{"formula": "V2NbTa2C5", "sg": "Cm, No. 8", "case": "[100], [010] shear strain component = +3.6%", "xc": "GGA-PBE", "electronic density of states near the Fermi level (within about 0.2 eV) [states/eV per atom]": 0.375, "elastic strain energy [meV/atom]": 10.36, "tangential stress [GPa]": 8.668}